Computed values

Compound & Symmetry & experiment & Method & Result \\
\hline
Rb4WRe2O12 & P-3 & - & r²SCAN, of the electrons alone, at long wavelengths & refractive index (RI) 1.594 \\
NdNbO4 & P2_1/c & - & r²SCAN, of the electrons alone, at long wavelengths & refractive index (RI) 2.207; n_max − n_min 0.079 \\
Rb2TiMo3O12 & R32 & - & r²SCAN, of the electrons alone, at long wavelengths & refractive index (RI) 2.173; n_max − n_min 0.165 \\
Cs2SrGeO4 & Pmn2_1 & - & r²SCAN, of the electrons alone, at long wavelengths & refractive index (RI) 1.703; n_max − n_min 0.012 \\
TlVO2(TeO3) & Pna2_1 & - & r²SCAN, of the electrons alone, at long wavelengths & refractive index (RI) 2.246; n_max − n_min 0.067 \\
NaLi2Sb & I-4m2 & - & r²SCAN, of the electrons alone, at long wavelengths & refractive index (RI) 2.848; n_max − n_min 0.008 \\
Na2SiN2 & Ibam & - & r²SCAN, of the electrons alone, at long wavelengths & refractive index (RI) 1.871; n_max − n_min 0.144 \\
Zn2ScNbO6 & R3 & - & r²SCAN, of the electrons alone & refractive index (RI) 2.207; n_max − n_min 0.052 \\
Rb2TiO3 & Cmcm & - & r²SCAN, of the electrons alone, at long wavelengths & refractive index (RI) 1.796; n_max − n_min 0.162 \\
Sc2Mo3O12 & Ia-3d & - & r²SCAN, of the electrons alone, at long wavelengths & refractive index (RI) 1.825; n_max − n_min 0.000 \\
CaAg2S2 & P-3m1 & - & r²SCAN, of the electrons alone, at long wavelengths & refractive index (RI) 2.540; n_max − n_min 0.084 \\
RbKSiF6 & F-43m & - & r²SCAN, of the electrons alone, at long wavelengths & refractive index (RI) 1.367; n_max − n_min 0.000 \\
BeHfF6 & Cmcm & - & r²SCAN, of the electrons alone, at long wavelengths & refractive index (RI) 1.428; n_max − n_min 0.056 \\
RbTaF6 & R-3 & - & r²SCAN, of the electrons alone, at long wavelengths & refractive index (RI) 1.458; n_max − n_min 0.017 \\
Ca(N3)2 & Fddd & - & r²SCAN, of the electrons alone, at long wavelengths & refractive index (RI) 1.734; n_max − n_min 0.389 \\
LiBi2SbO6 & P2_1/c & - & r²SCAN, of the electrons alone, at long wavelengths & refractive index (RI) 2.320; n_max − n_min 0.053 \\
LuPaO4 & I41/amd & - & r²SCAN, of the electrons alone, at long wavelengths & refractive index (RI) 2.257; n_max − n_min 0.045 \\
CaZn(SCN)4 & P-1 & - & r²SCAN, of the electrons alone, at long wavelengths & refractive index (RI) 1.783; n_max − n_min 0.464 \\
Ca4GeN4 & P2_1/c & - & r²SCAN, of the electrons alone, at long wavelengths & refractive index (RI) 2.341; n_max − n_min 0.078 \\
ordered Cs0.5K0.5TaS3 & P1 & - & r²SCAN, of the electrons alone & refractive index (RI) 2.173; n_max − n_min 0.567 \\
NaYGeO4 & Pnma & - & r²SCAN, of the electrons alone, at long wavelengths & refractive index (RI) 1.753; n_max − n_min 0.044 \\
SiN2 & Pa-3 & - & r²SCAN, of the electrons alone & refractive index (RI) 2.281; n_max − n_min 0.000 \\
Zn(OH)F & Cc & - & r²SCAN, of the electrons alone, at long wavelengths & refractive index (RI) 1.495; n_max − n_min 0.059 \\
ThSe2 & P2_1/m & - & r²SCAN, of the electrons alone, at long wavelengths & refractive index (RI) 2.711; n_max − n_min 0.141 \\
alpha-MgSO4 & - & refractive index 1.56 (orthorhombic, at 589 nm, single value) & r²SCAN, of the electrons alone, at long wavelengths & refractive index (RI) 1.583; n_max − n_min 0.013 \\
BaO & P6_3/mmc & BaO (cubic, Fm-3m): refractive index 1.9841 (single crystal, at 589 nm, 298 K) & r²SCAN, of the electrons alone, at long wavelengths & refractive index (RI) 2.011; n_max − n_min 0.028 \\
R-Nb2O5 & - & Nb2O5 (B, C2/c): refractive index 2.64 (at 632.8 nm) & r²SCAN, of the electrons alone, at long wavelengths & refractive index (RI) 2.171; n_max − n_min 0.079 \\
ScNiAs & F-43m & - & PBEsol, of the electrons alone, at long wavelengths & refractive index (RI) 4.167; n_max − n_min 0.000 \\
ZnNi(CN)4 & I-4m2 & - & r²SCAN, of the electrons alone, at long wavelengths & refractive index (RI) 1.675; n_max − n_min 0.295 \\
LiSH & Ama2 & - & r²SCAN, of the electrons alone, at long wavelengths & refractive index (RI) 1.725; n_max − n_min 0.005 \\
DyGaO3 & P63cm & - & r²SCAN, of the electrons alone, at long wavelengths & refractive index (RI) 1.983; n_max − n_min 0.004 \\
K3Ba3AsP2 & P-62m & - & r²SCAN, of the electrons alone, at long wavelengths & refractive index (RI) 2.661; n_max − n_min 0.033 \\